Compound, Space group, Method, DOS(EF) [states/eV per atom]
cubic Cs2HgBiF6, Fm-3m, DFT (PBE), 0.355